compound; symmetry; case; method; EA [eV]
monoclinic GeO2; C2/m; (001) face, 19.2-Å-thick slab; PBE; 5.9
orthorhombic MgFeF4; Cmmm; (100) face, 13.3-Å-thick slab; r2SCAN; 4.5
HfSiO4; P63mc; (10-10) surface, 5.1 Å film; PBE; 3.1
tetragonal Pb2SSe; P4/nmm; (100) face, 8.5-Å-thick slab; LDA; 3.7